DFT results

titanium antimonide (Ti4Sb) (Imma) by r2SCAN => elastic constant (C44) 19.0 GPa, elastic constant (C55) 65.1 GPa, elastic constant (C66) 44.8 GPa